{"compound": "a-SiO2 with a surface OH coverage of 4.1 per nm²", "system": "reaction O-[C5H13O2Si]* + Hf(MeCp)2Me(OMe) → O-Hf(MeCp)2(OMe)* + [C5H13O2Si]Me (Hf(MeCp)2Me(OMe) = methoxo(methyl)bis(methylcyclopentadienyl)hafnium) at a full inhibitor layer of trimethoxy(propyl)silane (bound by Si(nPr)(OMe)3 + H* → SiC5H13O2* + CH4O; 2.8 per nm²), 1.45 nm² slab cell, gas phase at 10 Pa", "method": "transition-state theory on optB88-vdW//r2SCAN+rVV10", "remark": "not checked against measurements; from a constrained structure, not a true saddle; one patch of a glass that a learned potential made; the slab has a lower form; with estimated vibrations", "Ea(from adsorbed state, 250 °C) in the Arrhenius rate law [eV]": 3.88, "log10 of the rate constant from the adsorbed state in s⁻¹ at 250 °C": -26.2, "log10 of the reaction probability at 250 °C": -36.5}